Computed values

We ran r2SCAN+rVV10 on a surface O atom (bonded to Ga, and to Si of the adsorbate; 0.4 Å above the adsorbate-free surface's top heavy atom) beside reacted SiH3(NMe2) (split into C2H8NSi (on O and Zn) and H (on Ga)) on pristine surface of amorphous InGaZnO4 (θ = 0.86 nm⁻²) (remark: one small patch, and a learned potential made the glass; other products may be lower) and found that its O-Ga bond distance is 1.82 angstrom and its O–Si bond length to the adsorbate is 1.60 angstrom.